Formula	Space group	Method	Remark	Formation energy referenced to the P-43m phases of In3GaP4 and In3GaSb4 [meV atom⁻¹]
ordered In0.75Ga0.25Sb0.5P0.5	No. 35	HSE06	doubtful: it includes the strain energy of another functional's geometry	56.92